Computed values

crystal, symmetry, system, functional, theoretical band gap [eV]
ordered Cd0.5Hg0.5S0.25Se0.25Te0.5, #35, -, PBE0, 1.18
ordered Mg0.4Zn0.6S0.6Te0.4, #160, +2% uniaxial strain along [1-100], AM05, 0.67